Calculated properties

[ωB97X-D3(BJ)] transition state of the gas-phase protolysis Rh(MeCp)(chd) + HCl → Rh(chd)Cl + MeCpH, singlet path; MeCpH: 1-methylcyclopentadiene, chd: 1,3-cyclohexadiene: r(Rh–C) for the bond being broken = 2.22 Å, Mayer bond order of the scissile rhodium–carbon bond = 1.54, r(H–Cl) for the bond being broken = 1.93 Å, Mayer bond order of the scissile hydrogen–chlorine bond = 0.28, length of the forming Rh–Cl bond = 3.46 Å, Mayer bond order of the forming Rh-Cl bond = 0.12
[r2SCAN+rVV10//rev-vdW-DF2] Mo(H2O)(NH)* → Mo(NH)* + H2O* on the Mo/N-terminated β-Mo2N(001) surface (remark: this method puts whole depositions too far uphill; the program warned about an electronic state): reaction energy for separately adsorbed reactants and products = 0.38 eV
[LAK on r2SCAN geometries] amorphous InGaZnO_x (In/Ga/Zn molar ratio 3/1/1), In atom (bonded to 6 O at 2.05 to 2.47 Å), no defects, quench #4 (remark: such values missed their lab check, which had only other elements; a learned potential made the glass): QCC C_Q for In-115 = 201 MHz
[HSE06 hybrid DFT] Zn,Mo-codoped polar orthorhombic ZrO2 (Pca2₁) with 3.12% Zn and 3.12% Mo on the cation sites, unstressed, one Zr30ZnMoO64 special quasi-random structure, single-domain, long axis labelled 1, positive 3 along the polarization relative to the fluorite parent phase (remark: not checked against measurements): C44 = 79 GPa, C55 = 60 GPa, C66 = 96 GPa